{"formula": "Al(CH3) adsorbed on Al/Rh-terminated RhAl(110) precovered with 5.9 Al(CH3) per nm²", "case": "1.01 nm² cell", "xc": "rev-vdW-DF2", "shortest bond from adsorbate Al to surface Rh [Å]": 2.44, "shortest bond from adsorbate Al to surface Al [Å]": 2.81, "Al-C bond length within the adsorbate [Å]": 1.98, "C-H bond length within the adsorbate [Å]": 1.10}